First-principles data

amorphous Al2O3 with 7.2 OH per nm², surface O atom (bonded to 2 Al; 4.8 Å below the adsorbate-free surface's top heavy atom) beside reacted Mo(NMe2)4 (turned into C8H25MoN4 (with H from the slab, on O)), coverage 0.90 per nm²; r2SCAN+rVV10 (remark: one small patch, and a learned potential made the glass; the surface is metastable, as it has a lower form; other products may be lower); shortest bond length O-Al 1.70 Å; longest bond length O-Al 1.72 Å